Simulation summary

a bilayer of H-MoSTe (S-Mo-Te from the bottom) in AbA AcA stacking (sites lettered from the bottom, anions in capitals) was studied in rev-vdW-DF2 (remark: not checked against measurements; rough, as the gap is nearly or fully closed; sensitive to the choice of valence shells), where its total energy relative to the AbA BaB configuration equals 83.25 meV per unit cell and its interlayer distance between facing atomic planes equals 3.795 Å.